According to r2SCAN, the (010) surface plane of TiNb4Mo3 (Pmmm) has a surface energy of 2.53 J/m2.
At the r2SCAN+rVV10 level, Th4GeAs3 (Pm-3m) shows a formation energy of -1.45 eV/atom.